Within HSE06 ΔSCF on r2SCAN+rVV10 geometries, a Cl atom (bonded to Ta; Cl-Ta 2.31 Å; one of 4 alike) of intact adsorbed TaCl5 on SiO2 (amorphous, Si-CH3 coverage 4.1 nm⁻²) (surface coverage 0.69 nm⁻²) (remark: its lab check passed, but had no case like this; one small patch, and a learned potential made the glass) is found to have a Cl 2p3/2 core-electron binding energy (CEBE) from the adsorbate-free substrate's vacuum level on a scale anchored to one measured line of 204.16 eV.